Calculated properties

## NiRu in R-3m
PET-OMat-S (machine-learned potential) results
average volume per atom: 13 Å³ per atom